When an O atom (of a hydroxyl; neighbours Zn at 1.94 Å (which has 4 O), Zn at 2.11 Å (4 O), In at 2.30 Å (6 O); H at 0.975 Å; 0.98 Å from the defect) at interstitial H (charge +1; as a hydroxyl; nearest metals Zn at 2.3 Å, Zn at 2.5 Å, Zn at 2.5 Å, In at 2.6 Å and In at 2.7 Å) in amorphous In-Ga-Zn oxide (In:Ga:Zn = 3:1:2) is calculated with r²SCAN ΔSCF (remark: a learned potential made the glass; without the cell's charged background, about 0.2 eV higher per unit of positive charge), the core-level O 1s binding-energy shift (relative to its element's mean in the defect-free film) is 1.96 eV.